Simulation summary

epsilon-Au3In, with lattice parameters ordered a < b by r2SCAN + spin-orbit coupling (remark: not checked against measurements) → ballistic conductance per unit area across the (001) plane 0.692 ×10¹⁵ S/m², ballistic conductance per unit area across the (100) plane 0.796 ×10¹⁵ S/m², ballistic conductance per unit area across the (010) plane 0.762 ×10¹⁵ S/m², ballistic conductance per unit area across the (110) plane 0.803 ×10¹⁵ S/m², ballistic conductance per unit area across the (101) plane 0.777 ×10¹⁵ S/m², ballistic conductance per unit area across the (011) plane 0.733 ×10¹⁵ S/m²
a Ga dangling bond (backed by three N) near the interface of SiO2 on the polar faces of Al0.25Ga0.75N, 0.6 Å into the Al0.25Ga0.75N from interface 1, the metal face, (0001), of Al0.25Ga0.75N against SiO2, total charge 0, reaction: Ga• + H2 → Ga-H + H by RPBE (remark: one path at one site in one model; the H2 is bound to the site; the released atom ends up bonded, not free; not checked against measurements) → E_a,fwd 1.03 eV, back-reaction barrier, E_b,rev 0.80 eV, reaction energy (negative = exothermic) 0.22 eV
Pca2_1 ZrO2 (011) slab in vacuum (8 cation layers), polar axis: c, cell: 1x2 (76 Å²), positive face: F⁻ added, negative face: F replaces O, 1 of each per cell by r2SCAN+rVV10 (remark: not checked against measurements; it may have no barrier to the lower form; only metastable) → cation sublattice layer spacing L7–L8 (L1 at the positive face of the polarization P) 1.559 Å
amorphous Si3N4 surface with 4.3 NH2 nm⁻² and 4.3 NH nm⁻², H2O adsorbed on a full inhibitor layer of acetic acid (bound by AcOH + NH2* → C2H3O2* + NH3; 4.3 per nm²), 1.16 nm² slab cell, gas phase at 10 Pa by transition-state theory on HSE06-D3(BJ)//r2SCAN+rVV10 (remark: r2SCAN+rVV10 missed its lab check on layers' densities and losses; one patch of a glass that a learned potential made; the slab has a lower form) → log10 θ_eq of the intact molecule at 250 °C, neglecting reactions -6.8
gas-phase dissociative ionization e⁻ + Ir(hfac)(C2H4) → Ir(C2H4)⁺ + hfac + 2 e⁻, hfac: hexafluoroacetylacetonato by PBE0-D3(BJ)//ωB97X-D3(BJ) (remark: not checked against measurements) → thermodynamic threshold energy at 0 K 11.46 eV
cubic In2O3 (Ia-3) doped with 1.9×10²¹ cm⁻³ H (4.17% of the O sites), neutral dopants on a regular lattice, r2SCAN cell of the dopant-free crystal, SOC off by LAK on r2SCAN geometries (remark: the same calculation in HSE06 missed its lab check; the Fermi level is uncertain) → E_F − E_V 3.578 eV, doping-induced increase in optical bandgap 1.689 eV
PdTe2 in P-3m1, r2SCAN structure by PBEsol + Boltzmann transport with a constant mean free path (remark: the same calculation in r2SCAN missed its lab check; without dispersion, so weakly bound layers or chains may lie too far apart) → apparent Hall density at T = 295 K based on the magnitude of the average R_H 1.43 ×10²² cm⁻³, Hall mobility per nanometre of carrier mean free path (T = 295 K) 3.18 cm²/(V s)
amorphous InGaZnO4 bearing 6.9 OH per nm², with adsorbed NO, adsorbed without dissociation, 0.86/nm² by r2SCAN+rVV10 (remark: one small patch, and a learned potential made the glass; the surface is metastable, as it has a lower form) → energy cost of deforming the surface to its adsorbed geometry 0.03 eV, deformation energy of the adsorbate 0.00 eV, adsorbate-surface interaction energy E_int at the adsorbed geometry -0.46 eV, nonlocal dispersion contribution to the adsorption energy -0.20 eV, change in zero-point vibrational energy on adsorption 0.03 eV, maximum harmonic frequency of the adsorbate 1859 cm^-1
protonolysis reaction WCl6(g) + HCOOH(g) → W(HCOO)Cl5(g) + HCl(g) by PW6B95-D3(BJ)//ωB97X-D3(BJ) (remark: the same calculation in ωB97M-V missed its lab check on activation energies; part of the path wasn't followed, so the barrier may be higher) → ΔH‡(298 K) relative to separated reactants on the singlet surface 89.5 kJ mol⁻¹
gas-phase reaction MoOCl4 + SiF(OSiH3)3 → Mo(OSi(OSiH3)3)Cl4F, second reactant: a molecular model of a fluoride; surface modeled: silica by ωB97X-D3(BJ) → product Si-F distance for the bond that was broken 5.04 Å, Mayer bond index for the cleaved Si-F bond in the product 0.00, newly formed Mo–F bond distance in the product 1.84 Å, Mayer bond index for the Mo-F bond formed in the product 0.97, newly formed Si–O bond distance in the product 1.69 Å, Mayer bond index for the Si-O bond formed in the product 0.86
low-density amorphous form of SiO2, one NH3 molecule, lowest-energy site in one cell, centered 2.39 Å from the nearest atom of the pristine glass, shortest contact N–Si 1.98 Å by r2SCAN on r2SCAN+rVV10 geometries (remark: not checked against measurements; the glass is a bond-switching model) → E_sol (vs. free gas, < 0 if bound) -0.65 eV
gaseous TiCl2(NH2)2, name: diamidodichlorotitanium by ωB97M-V//ωB97X-D3(BJ) → N 2p character of the orbital vacated on vertical ionization 72 %, Cl 3p character of the orbital vacated on vertical ionization 19 %, Ti 3d character of the orbital vacated on vertical ionization 8 %, rms radius of the hole orbital for vertical ionization 1.7 Å
the aqueous cleavage of the Ge-Ge bond of GeH2(GeH3)-GeH3 (a cluster model of germanium) by HF, 3 further explicit waters, etchant at 1 mol/L, direct path with no adduct by ωB97M-V/C-PCM//B3LYP-D4 (remark: this method missed its lab check; the change with temperature is unreliable; ωB97M-V's barriers for Ge and SiGe are far above those from measured etch rates) → log10 of the per-bond transition state theory rate in s⁻¹ at 80 °C in 1 M etchant -14.0
the gas-phase oxidative addition Ni(CO)3 + H2 → NiH2(CO)3 by ωB97X-D3(BJ) (remark: a species has a lower, rearranged form; the path may end in a higher isomer of the product) → change in entropy from reactants to products at 298 K and 1 bar -124.9 J/(mol K), zero-point energy difference (products minus reactants) 14.5 kJ mol⁻¹
F_O in amorphous In-Ga-Zn-O (In:Ga:Zn = 2:1:2), in place of an O atom that was bonded to two Zn (2.03, 2.08 Å) and two In (2.11, 2.25 Å) by DD-PBE0 (remark: a learned potential made the glass; not checked against measurements; one site in one model; includes a lasting rearrangement of the glass) → (+/−) thermodynamic transition level below the conduction band edge -0.41 eV
gas-phase reaction RuOF4 → RuF4 + O by a collision-limit estimate on ωB97M-V//PBE0-D3(BJ) with Lindemann falloff (remark: not checked against measurements; the products need a change of spin) → common logarithm of an upper bound to k in s⁻¹ at 300 °C, N2 bath gas at 100 Pa -11.4
amorphous HfO2 with 6.7 OH per nm², Cl atom (bonded to Si, and to Hf of the surface) of intact adsorbed SiCl4, coverage 0.84 per nm² by HSE06 ΔSCF on r2SCAN+rVV10 geometries (remark: its lab check passed, but had no case like this; one small patch, and a learned potential made the glass; at best metastable, as a reacted form is lower) → Cl 2p3/2 binding energy (referenced to the vacuum level of the adsorbate-free surface, calibrated to one measured line) 203.13 eV
B-doped wurtzite Al0.67Sc0.33N with B on 16.7% of cation sites, zero stress, one Al24Sc16B8N48 SQS supercell, best unconstrained minimum-energy path found for switching 48 f.u. by r2SCAN+rVV10 (remark: not checked against measurements) → ferroelectric switching barrier 57.7 meV per formula unit
tetragonal lead titanate, Cu at the Ti position (CuTi) by DD-RSH-CAM (remark: this charge state isn't settled) → d_NN(Cu–O) at q = -3 2.02 Å, copper displacement from the lattice site in the -3 charge state 0.30 Å
non-crystalline In–Ga–Zn oxide with [In]:[Ga]:[Zn] = 4:2:3, Ga atom (bonded to 4 O; 3.03 Å from the defect) at an O vacancy holding two H (charge 0; as two H on metals; the missing O was bonded to 3 In; nearest metals In at 2.0 Å, In at 2.2 Å, In at 2.3 Å, Ga at 3.0 Å and Zn at 3.1 Å) by HSE06 on r2SCAN geometries (remark: such values missed their lab check; a learned potential made the glass) → C_Q(⁷¹Ga) 8.3 MHz
gaseous C4F10, name: decafluorobutane by B2GP-PLYP-D3(BJ)//ωB97X-D3(BJ) (remark: not checked against measurements) → adiabatic electron affinity (anion strongly elongated) 0.04 eV, anion VDE (highly stretched anion) 3.07 eV
amorphous Ga-Zn mixed oxide with a molar Ga-to-Zn ratio of 1:5, O atom (of a hydroxyl; neighbours Zn at 2.02 Å (which has 4 O), Zn at 2.11 Å (5 O), Zn at 2.12 Å (4 O); H at 0.968 Å; 0.97 Å from the defect) at interstitial H (charge +1; as a hydroxyl; nearest metals Zn at 2.3 Å, Zn at 2.4 Å, Zn at 2.5 Å, Zn at 2.7 Å and Zn at 2.7 Å) by HSE06 on r2SCAN geometries (remark: such values missed their lab check; a learned potential made the glass; includes a lasting rearrangement of the glass) → C_Q(¹⁷O) -6.32 MHz, electric field gradient asymmetry parameter 0.57
the gas-phase dissociation Ti(NEt2) → Ti + NEt2 by ωB97M-V//ωB97X-D3(BJ) (remark: not checked against measurements; a ground state's spin is unsure) → ΔE_diss(0 K) 2.66 eV
amorphous Al2O3 with an amorphous ZrO2 overlayer, O atom (bonded to 3 Al at 1.77 to 2.04 Å and 1 Zr at 2.76 Å; 2.4 Å from the defect's centre; 1.6 Å into the amorphous Al2O3 from the interface) at an O vacancy (charge +2; 0.3 Å into the amorphous Al2O3 from the interface) in a stack by HSE06 ΔSCF (remark: atoms' shifts narrowly missed their lab check; one small model of the interface; includes a wider rearrangement of the stack; atoms move off their sites; the defect has rebonded away from its first site; not converged with the cell's size) → O 1s BE shift vs. the same atom without the defect 0.34 eV